Simulation summary

1. rock-salt MnN in Fm-3m: r²SCAN average volume per atom 9.2 Å^3/atom
2. NaGa2As2 in R-3m: r²SCAN bulk modulus B 46 GPa
3. K4Ca3LaMn8Sn4Sb4 in P4mm: r²SCAN average volume per atom 27.5 Å^3/atom
4. Ag3Cd2In in P2/c: r²SCAN average volume per atom 19.1 Å^3/atom
5. LaGaN2 in Pbca: r²SCAN calculated E_g (direct) 2.54 eV
6. NaMoF4 in P2_1/c: r²SCAN total magnetic moment per atom 0.00 μB per atom
7. Ba6PdTe3 in P-3m1: r²SCAN+rVV10 shear modulus 8 GPa, Young modulus 21 GPa
8. SnP2O7 in P6_3/m: HSE06 calculated band gap E_g 6.28 eV
9. rutile-type CrO2, j: 0.25, double counting: following, bands: r2scan, kelvin: 600: r²SCAN+DMFT at 600 K with J = 0.25 eV, paramagnetic, with an assumed rate for phonons DMFT-calculated dc resistivity in the PM phase at 600 K 279 μΩ-cm, thermopower S (DMFT, PM phase, 600 K) -9 μV K⁻¹
10. Cu3PdO4 in Cmmm: r²SCAN+U shear modulus 31 GPa, Young modulus 89 GPa
11. BaZn3Ga in I4mm: r²SCAN bulk modulus B 50 GPa
12. LiCu2VSe4 in P-42m, temperature: 300: Boltzmann equation in PET-MAD, on a structure that the potential relaxed and DFT didn't κ_C/(κ_P + κ_C) at 300 K (phonon BTE, ML potential) 3.43 %, 4ph share of the total scattering rate of heat-carrying phonons at 300 K (phonon BTE with an ML potential) 16.2 %, κ-weighted median phonon MFP (MLIP, BTE, 300 K) 30.7 nm, a-axis lattice thermal conductivity at 300 K (BTE, machine-learned potential) 4.04 W/m·K, MLIP-BTE κ_l ∥ b at 300 K 4.04 W/m·K, c-axis phonon thermal conductivity κ_ph at T = 300 K (Boltzmann transport equation, MLFF) 0.95 W/m·K